{"formula": "BaAg2BiSb", "sg": "#129", "xc": "r2SCAN+rVV10", "absorption of a small sphere in water (400 to 700 nm) [μm²/μm³]": 13, "absorption of a small sphere in water (700 to 1350 nm) [μm²/μm³]": 10}
{"formula": "C16H15NOS", "sg": "#1", "xc": "r2SCAN+rVV10", "distance to the next valence band [eV]": 0.21}